* MgO, vacant O site neighboring Ga at the Mg position (Va_O–Ga_Mg), most stable configuration of each charge state: r²SCAN (remark: not checked against measurements) (-/0) defect level above the top of the valence band 5.16 eV, pressure coefficient of the (0/-1) transition level relative to the valence band maximum 44 meV/GPa, pressure coefficient of the (0/-1) transition level relative to the conduction band, as depth below the CBM 17 meV/GPa